According to DFT-PBE, TbFeAg in Pnma, orthorhombic has an a-axis lattice constant of 7.070 Å, a lattice parameter b of 4.048 Å and a cell parameter along the c axis of 8.338 Å.

According to GFN1-xTB (tight binding), AlGaP2 in P3m1, trigonal has an elastic stiffness coefficient c44 of 30.82 GPa, a polycrystalline Poisson's ratio ν (Hill average) of 0.267, a calculated Vickers hardness (empirical relation) of 5.714 GPa, a polycrystalline longitudinal sound velocity of 6.298 km s⁻¹, an isotropic aggregate VS of 3.549 km s⁻¹ and a θD from elastic constants of 420.0 K.

According to DFT-PBEsol, CdIn2SiO6 in P-6m2, hexagonal has a formation energy of -1.57 eV/atom.

According to MACE-MPA-0 (machine-learned potential), MnFe4Pd5 in P2/m, monoclinic has an arithmetic mean of the Voigt and Reuss shear moduli of 67.91 GPa and a VRH Young's modulus of 178.5 GPa.

According to WC, L10 AuNi (remark: doubtful) has a mean carrier speed at the Fermi energy of 2.660 10⁵ m/s.

According to DFT-PBE, epsilon-FeSi in P213 (+1% biaxial strain in the (111) plane) has an E_strain of 3.075 meV/atom and an average in-plane stress (tensile positive) of 4.556 GPa.

Measurements on CuAlS2 (chalcopyrite) find a band gap of 3.5 eV (approximate). According to DFT (LDA), copper aluminum sulfide (CuAlS2) in Amm2, orthorhombic has a calculated bandgap of 0.00 eV.

According to Tersoff (force field), wurtzite SiGe has a volume of 21.3 A^3/atom.

At the vdW-DF level, LiMgH2 in P4/mmm, tetragonal (remark: without LO-TO splitting) shows a maximum zone-center phonon frequency (no LO-TO splitting) of 1385 cm-1.

At the vdW-DF-cx level, barium triselenide (BaSe3) in P-421m, tetragonal (+0.75% (001) biaxial strain) (remark: without LO-TO splitting) shows a maximum zone-center phonon frequency (no LO-TO splitting) of 224 cm-1.

At the MACE-MPA-0 (machine-learned potential) level, ScYAl2O6 in Imm2 shows a formation energy of -3.38 eV/atom.

According to DFT-PBE, OsCoSi4 in Cmce, orthorhombic has a total magnetic moment per atom of 0.00 μB per atom.